Calculated properties

barium manganate [Pnma, orthorhombic] / DFT-r2SCAN (remark: the magnetic order is undecided) / largest local moment 0.80 Bohr magnetons / magnetic energy difference ΔE = E_other − EFM (lowest-energy other order) 1 meV per magnetic atom
TlNb12Te16 [Cm] / r²SCAN+rVV10 / formation energy -0.56 eV atom⁻¹